- PbO2 (lead dioxide) (No. 62), +2% uniaxial strain parallel to [010]: r²SCAN (remark: doubtful: the average over energy may be far from the value at the Fermi level itself, and can even change the other way) density of states within about 0.4 eV of the Fermi level 0.534 states/eV per atom
- ordered NbReS2.5Te1.5 (No. 156), biaxially strained by +2% in the (0001) plane: N12-SX density of states within about 0.4 eV of the Fermi level 0.490 states/eV per atom